When RbAgBiCl₆ (C2, No. 5) is calculated with r²SCAN+rVV10, the density-of-states mass of conduction electrons is 13 m₀, the effective density of states at the conduction band edge at 300 K is 1.1e+21 cm⁻³, the separation between the lowest conduction band and the next one of the same spin is 3.41 eV, the valence-band hole effective mass is 10 m₀, the hole DOS effective mass is 6.3 m₀ and the effective valence band density of states (300 K) is 4e+20 cm⁻³.

We ran r²SCAN+U on cubic MnZrF₆ and found that its density-of-states mass of conduction electrons is 14 m₀, its effective density of states at the conduction band edge at 300 K is 1.3e+21 cm⁻³, its separation between the lowest conduction band and the next one of the same spin is 0.00 eV, its valence-band hole effective mass is 33 m₀, its hole DOS effective mass is 25 m₀ and its effective valence band density of states (300 K) is 3.1e+21 cm⁻³.

When RbI₂Br (Cm, No. 8) is calculated with r²SCAN+rVV10, the density-of-states mass of conduction electrons is 2.2 m₀, the effective density of states at the conduction band edge at 300 K is 8.4e+19 cm⁻³, the ΔE to next CB is 2.97 eV, the valence-band hole effective mass is 1.5 m₀, the hole DOS effective mass is 1.8 m₀ and the effective valence band density of states (300 K) is 6.3e+19 cm⁻³.

When LiWF₅ (C2/c, No. 15) is calculated with r²SCAN+U, the density-of-states mass of conduction electrons is 19 m₀, the effective density of states at the conduction band edge at 300 K is 2e+21 cm⁻³, the separation between the lowest conduction band and the next one of the same spin is 0.93 eV, the hole DOS effective mass is 30 m₀, the effective valence band density of states (300 K) is 4.1e+21 cm⁻³ and the valence-band separation Ev1 − Ev2 within the VBM spin channel is 0.05 eV.

When Na₃AlSe₃ (P2₁/c, No. 14) is calculated with r²SCAN+rVV10, the density-of-states mass of conduction electrons is 0.25 m₀, the effective density of states at the conduction band edge at 300 K is 3.2e+18 cm⁻³, the ΔE to next CB is 1.02 eV, the valence-band hole effective mass is 2.3 m₀, the hole DOS effective mass is 3.8 m₀ and the effective valence band density of states (300 K) is 1.9e+20 cm⁻³.

We ran r²SCAN+U on Li₂CoCrO₄ (P2/m, No. 10) and found that its density-of-states mass of conduction electrons is 2.0 m₀, its effective density of states at the conduction band edge at 300 K is 7e+19 cm⁻³, its separation between the lowest conduction band and the next one of the same spin is 0.18 eV, its valence-band hole effective mass is 5.9 m₀, its hole DOS effective mass is 17 m₀ and its effective valence band density of states (300 K) is 1.8e+21 cm⁻³.

When TlFeBr₄ (I4₁/amd, No. 141) is calculated with r²SCAN+U+rVV10, the density-of-states mass of conduction electrons is 5.3 m₀, the effective density of states at the conduction band edge at 300 K is 3.1e+20 cm⁻³, the separation between the lowest conduction band and the next one of the same spin is 0.00 eV, the valence-band hole effective mass is 3.6 m₀, the hole DOS effective mass is 8.3 m₀ and the effective valence band density of states (300 K) is 6e+20 cm⁻³.

When K₂MnS₂ (Ibam, No. 72) is calculated with r²SCAN+rVV10, the density-of-states mass of conduction electrons is 0.53 m₀, the effective density of states at the conduction band edge at 300 K is 9.6e+18 cm⁻³, the separation between the lowest conduction band and the next one of the same spin is 0.24 eV, the valence-band hole effective mass is 6.1 m₀, the hole DOS effective mass is 8.0 m₀ and the effective valence band density of states (300 K) is 5.6e+20 cm⁻³.

When CsRb2MnO4 (I-42m) is calculated with r²SCAN+U, the density-of-states mass of conduction electrons is 9.5 m₀, the effective density of states at the conduction band edge at 300 K is 7.4e+20 cm⁻³, the separation between the lowest conduction band and the next one of the same spin is 0.00 eV, the valence-band hole effective mass is 14 m₀, the hole DOS effective mass is 16 m₀ and the effective valence band density of states (300 K) is 1.6e+21 cm⁻³.

We ran r2SCAN on Sr₂CaRhO₆ (P2₁/c, No. 14) and found that its density-of-states mass of conduction electrons is 1.6 m₀, its effective density of states at the conduction band edge at 300 K is 4.9e+19 cm⁻³, its separation between the lowest conduction band and the next one of the same spin is 0.30 eV, its valence-band hole effective mass is 6.5 m₀, its hole DOS effective mass is 5.8 m₀ and its effective valence band density of states (300 K) is 3.5e+20 cm⁻³.

When ordered K₀.₅Li₀.₅Br (Cmcm, No. 63) is calculated with r²SCAN+rVV10, the density-of-states mass of conduction electrons is 0.38 m₀, the effective density of states at the conduction band edge at 300 K is 5.9e+18 cm⁻³, the ΔE to next CB is 1.50 eV, the valence-band hole effective mass is 1.4 m₀, the hole DOS effective mass is 3.5 m₀ and the effective valence band density of states (300 K) is 1.6e+20 cm⁻³.

We ran r²SCAN+rVV10 on RbHgIrCl₆ (P312, No. 149) and found that its density-of-states mass of conduction electrons is 1.2 m₀, its effective density of states at the conduction band edge at 300 K is 3.2e+19 cm⁻³, its ΔE to next CB is 0.29 eV, its valence-band hole effective mass is 6.3 m₀, its hole DOS effective mass is 12 m₀ and its effective valence band density of states (300 K) is 1e+21 cm⁻³.

When NH₄Ge₃O₄(BO₄) (P1̄, No. 2) is calculated with r2SCAN, the density-of-states mass of conduction electrons is 0.50 m₀, the effective density of states at the conduction band edge at 300 K is 8.8e+18 cm⁻³, the ΔE to next CB is 1.94 eV, the valence-band hole effective mass is 24 m₀, the hole DOS effective mass is 16 m₀ and the effective valence band density of states (300 K) is 1.6e+21 cm⁻³.

When CrTi3Sb2(PO4)6 (P1) is calculated with r²SCAN+U, the density-of-states mass of conduction electrons is 9.5 m₀, the effective density of states at the conduction band edge at 300 K is 7.3e+20 cm⁻³, the separation between the lowest conduction band and the next one of the same spin is 0.00 eV, the opposite-spin CB edge relative to the overall CB minimum is 0.09 eV, the hole DOS effective mass is 9.4 m₀ and the effective valence band density of states (300 K) is 7.2e+20 cm⁻³.

We ran r²SCAN+rVV10 on Ti₄OS₈Cl₆ (C2/c, No. 15) and found that its density-of-states mass of conduction electrons is 7.7 m₀, its effective density of states at the conduction band edge at 300 K is 5.3e+20 cm⁻³, its ΔE to next CB is 0.00 eV, its valence-band hole effective mass is 8.6 m₀, its hole DOS effective mass is 9.4 m₀ and its effective valence band density of states (300 K) is 7.2e+20 cm⁻³.

We ran r²SCAN+rVV10 on C₁₆H₁₁NO (P1̄, No. 2) and found that its density-of-states mass of conduction electrons is 7.4 m₀, its effective density of states at the conduction band edge at 300 K is 5e+20 cm⁻³, its ΔE to next CB is 0.22 eV, its valence-band hole effective mass is 6.6 m₀, its hole DOS effective mass is 6.8 m₀ and its effective valence band density of states (300 K) is 4.4e+20 cm⁻³.

When KBaOF (R3m, No. 160) is calculated with r2SCAN, the density-of-states mass of conduction electrons is 0.49 m₀, the effective density of states at the conduction band edge at 300 K is 8.6e+18 cm⁻³, the ΔE to next CB is 1.92 eV, the valence-band hole effective mass is 5.4 m₀, the hole DOS effective mass is 18 m₀ and the effective valence band density of states (300 K) is 1.9e+21 cm⁻³.

We ran r²SCAN+rVV10 on K2CdZr(C2O4)4·8H2O (I-4) and found that its density-of-states mass of conduction electrons is 12 m₀, its effective density of states at the conduction band edge at 300 K is 1e+21 cm⁻³, its ΔE to next CB is 0.37 eV, its valence-band hole effective mass is 4.8 m₀, its hole DOS effective mass is 6.5 m₀ and its effective valence band density of states (300 K) is 4.2e+20 cm⁻³.

When beta-GaO(OH) is calculated with r2SCAN, the density-of-states mass of conduction electrons is 0.31 m₀, the effective density of states at the conduction band edge at 300 K is 4.4e+18 cm⁻³, the ΔE to next CB is 4.37 eV, the valence-band hole effective mass is 2.9 m₀, the hole DOS effective mass is 6.9 m₀ and the effective valence band density of states (300 K) is 4.5e+20 cm⁻³.

When Zn₂(AsO₄)(OH) (Pnnm, No. 58) is calculated with r2SCAN, the density-of-states mass of conduction electrons is 0.37 m₀, the effective density of states at the conduction band edge at 300 K is 5.6e+18 cm⁻³, the ΔE to next CB is 2.16 eV, the valence-band hole effective mass is 2.4 m₀, the hole DOS effective mass is 4.9 m₀ and the effective valence band density of states (300 K) is 2.7e+20 cm⁻³.

When ordered Cs₀.₅K₀.₅FeS₂ (C2, No. 5) is calculated with r²SCAN+rVV10, the density-of-states mass of conduction electrons is 4.7 m₀, the effective density of states at the conduction band edge at 300 K is 2.6e+20 cm⁻³, the separation between the lowest conduction band and the next one of the same spin is 0.05 eV, the opposite-spin CB edge relative to the overall CB minimum is 0.01 eV, the valence-band hole effective mass is 1.3 m₀ and the hole DOS effective mass is 1.4 m₀.

We ran r²SCAN+rVV10 on Tl₃Sr₂US₆ (C2/m, No. 12) and found that its density-of-states mass of conduction electrons is 8.5 m₀, its effective density of states at the conduction band edge at 300 K is 6.2e+20 cm⁻³, its separation between the lowest conduction band and the next one of the same spin is 0.00 eV, its hole DOS effective mass is 21 m₀, its effective valence band density of states (300 K) is 2.4e+21 cm⁻³ and its valence-band separation Ev1 − Ev2 within the VBM spin channel is 0.21 eV.

We ran r2SCAN on RbO₂H₂F (P4̄2₁m, No. 113) and found that its density-of-states mass of conduction electrons is 1.8 m₀, its effective density of states at the conduction band edge at 300 K is 6.2e+19 cm⁻³, its ΔE to next CB is 0.00 eV, its valence-band hole effective mass is 14 m₀, its hole DOS effective mass is 17 m₀ and its effective valence band density of states (300 K) is 1.7e+21 cm⁻³.

When Ba₃Ga₂ZrO₈ (P3̄m1, No. 164) is calculated with r2SCAN, the density-of-states mass of conduction electrons is 0.73 m₀, the effective density of states at the conduction band edge at 300 K is 1.6e+19 cm⁻³, the ΔE to next CB is 0.04 eV, the valence-band hole effective mass is 5.2 m₀, the hole DOS effective mass is 7.3 m₀ and the effective valence band density of states (300 K) is 5e+20 cm⁻³.